[a collision-limit estimate on PBE0-D3(BJ) with Lindemann falloff] gas-phase reaction Sc(Me-amd)3 → Sc(Me-amd)2 + Me-amd, Me-amd: N,N'-dimethylacetamidinate (remark: not checked against measurements): common logarithm of an upper bound to k in s⁻¹ at 300 °C, N2 bath gas at 100 Pa = -19.5
[transition-state theory on ωB97M-V//PBE0-D3(BJ) with Lindemann falloff] gas-phase reaction Sc(Me-amd)3 → Sc(Me-amd)2(CH3) + CH3NCNCH3, Me-amd: N,N'-dimethylacetamidinate (remark: this method missed its lab check on main-group rates; the saddle lies below the separated products; a bond opens before this saddle, over an unknown barrier): common logarithm of an upper bound to k in s⁻¹ at 300 °C, N2 bath gas at 100 Pa = -8.6
[a collision-limit estimate on ωB97M(2)//PBE0-D3(BJ) with Lindemann falloff] the gas-phase reaction Zn(C2H5)2 → Zn(C2H5) + C2H5 (remark: not checked against measurements): common logarithm of an upper bound to k in s⁻¹ at 300 °C, N2 bath gas at 100 Pa = -6.3
[a collision-limit estimate on CCSD(T)//PBE0-D3(BJ) with Lindemann falloff] the gas-phase reaction Ni(tmeda)Cl2 → NiCl2 + tmeda, tmeda: tetramethylethylenediamine (remark: not checked against measurements; the program warned about an electronic state): common logarithm of an upper bound to k in s⁻¹ at 300 °C, N2 bath gas at 100 Pa = -4.6